DFT results

CuZn₇ (#69), biaxial ε_∥ = -4.5%, (010) plane / r2SCAN / cell volume per atom 13.1 Å³/atom